First-principles data

Q: What does vdW-DF give for LaAu3O4 (space group Pm-3n)?
A: The minimum optical phonon frequency ω_min at the Γ point (imaginary modes negative) is -112.4 1/cm.

Q: What does PET-OMat-S (machine-learned potential) give for FePtNi3 (space group Imm2)?
A: The minimum optical phonon frequency ω_min at the Γ point (imaginary modes negative) is 97.23 1/cm.

Task: estimate the PET-MAD-S 1.6 (machine-learned potential) result for HgKRbTe (space group F-43m).
Answer: minimum optical phonon frequency ω_min at the Γ point (imaginary modes negative) 35.29 1/cm

Q: What does MACE-MPA-0 (machine-learned potential) give for ordered Zn0.5Cd0.5GeP1.5As0.5 (space group P1)?
A: The minimum optical phonon frequency ω_min at the Γ point (imaginary modes negative) is 63.25 1/cm.

Task: estimate the MACE-MPA-0 (machine-learned potential) result for AuCuPd2Sn4 (space group P-3m1).
Answer: minimum optical phonon frequency ω_min at the Γ point (imaginary modes negative) 48.65 1/cm

Q: What does PBEsol give for MnCo2Ni (space group P4/mmm) (remark: not the ground state; doubtful)?
A: The minimum optical phonon frequency ω_min at the Γ point (imaginary modes negative) is 176.7 1/cm.

Q: What does PET-OMat-S (machine-learned potential) give for MnPd11 (space group Immm) (remark: not the ground state)?
A: The minimum optical phonon frequency ω_min at the Γ point (imaginary modes negative) is 76.74 1/cm.

Q: What does PET-MAD-S 1.6 (machine-learned potential) give for InGaAlAs3 (space group P3m1)?
A: The minimum optical phonon frequency ω_min at the Γ point (imaginary modes negative) is 48.51 1/cm.

Q: What does EAM (force field) give for PdCu15 (space group P-6m2)?
A: The minimum optical phonon frequency ω_min at the Γ point (imaginary modes negative) is 56.21 1/cm.

Task: estimate the PET-OMat-S (machine-learned potential) result for CCr2In2 (space group P6_3/mmc).
Answer: minimum optical phonon frequency ω_min at the Γ point (imaginary modes negative) 23.37 1/cm

Q: What does PET-MAD-S 1.6 (machine-learned potential) give for YZn2Al (space group P63/mmc)?
A: The minimum optical phonon frequency ω_min at the Γ point (imaginary modes negative) is 95.43 1/cm.

Task: estimate the PBEsol result for BInNa2O4 (space group I-4).
Answer: minimum optical phonon frequency ω_min at the Γ point (imaginary modes negative) 124.0 1/cm, relative permittivity εr (electronic contribution, averaged over directions) 3.351, isotropically averaged refractive index n(λ → ∞) 1.831 and ne − no 0.039